Task: estimate the SCAN result for A15 Cr3Ge.
Answer: D(E) averaged from about 0.2 eV below to about 0.2 eV above E_F 0.701 states/eV per atom

Q: What does r²SCAN give for Ta7Cr [R-3m]?
A: The D(E) averaged from about 0.2 eV below to about 0.2 eV above E_F is 1.183 states/eV per atom.

Q: What does optPBE-vdW give for ScGe2InTe5 [P3m1]?
A: The D(E) averaged from about 0.2 eV below to about 0.2 eV above E_F is 0.165 states/eV per atom.

Q: What does GFN1-xTB (tight binding) give for GaB4NP4 [R3m]?
A: The D(E) averaged from about 0.2 eV below to about 0.2 eV above E_F is 0.096 states/eV per atom.

Q: What does vdW-DF3-opt2 give for PtAu4Zn4 [I4/mmm]?
A: The D(E) averaged from about 0.2 eV below to about 0.2 eV above E_F is 0.341 states/eV per atom.

Q: What does PBEsol give for TiNiAl [P6_3/mmc]?
A: The D(E) averaged from about 0.2 eV below to about 0.2 eV above E_F is 0.734 states/eV per atom.

Task: estimate the PBEsol result for AlAg3Cu4 [Pmm2] (keeping the NiAg3Cu4 lattice).
Answer: D(E) averaged from about 0.2 eV below to about 0.2 eV above E_F 0.274 states/eV per atom

Task: estimate the rev-vdW-DF2 result for S [R-3m] (at 1.5 GPa).
Answer: D(E) averaged from about 0.2 eV below to about 0.2 eV above E_F 0.314 states/eV per atom and average Fermi velocity 8.509 10⁵ m/s

Q: What does r²SCAN give for BaPt2Si [Pmmn]?
A: The D(E) averaged from about 0.2 eV below to about 0.2 eV above E_F is 0.345 states/eV per atom.

Q: What does r²SCAN give for PtCu6In [P-6m2] (at a pressure of 7.5 GPa)?
A: The D(E) averaged from about 0.2 eV below to about 0.2 eV above E_F is 0.320 states/eV per atom.

Q: What does r²SCAN give for ZrCo3Ge2Si2 [Pm]?
A: The D(E) averaged from about 0.2 eV below to about 0.2 eV above E_F is 0.607 states/eV per atom.

Task: estimate the optB88-vdW result for FeSn4 [P4/mcc] ((001) plane strained biaxially by +1%).
Answer: D(E) averaged from about 0.2 eV below to about 0.2 eV above E_F 0.434 states/eV per atom

Task: estimate the PBEsol result for PdAuIn4 [P4/mmm].
Answer: D(E) averaged from about 0.2 eV below to about 0.2 eV above E_F 0.330 states/eV per atom

Q: What does r²SCAN give for MnAl2Ge [Cmcm] ((010) plane strained biaxially by -1.5%)?
A: The D(E) averaged from about 0.2 eV below to about 0.2 eV above E_F is 0.199 states/eV per atom, the spin polarization P close to the Fermi level is 35.38 % and the highest spin moment of any atom is 1.062 Bohr magnetons.

Task: estimate the PBEsol result for Cr2W5 [C2/m] ((010) plane strained biaxially by -2.4%).
Answer: D(E) averaged from about 0.2 eV below to about 0.2 eV above E_F 0.578 states/eV per atom, total energy per atom referenced to zero strain 32.20 meV atom⁻¹ and mean in-plane normal stress in the tension-positive convention -14.71 GPa

Task: estimate the PBEsol result for Ti3WRu3Co [P4mm].
Answer: D(E) averaged from about 0.2 eV below to about 0.2 eV above E_F 0.593 states/eV per atom, spin polarization P close to the Fermi level -7.84 %, G_VRH 92.37 GPa, Young's modulus (Voigt–Reuss–Hill average) 244.9 GPa, elastic tensor component C11 360.5 GPa and elastic tensor component C12 117.6 GPa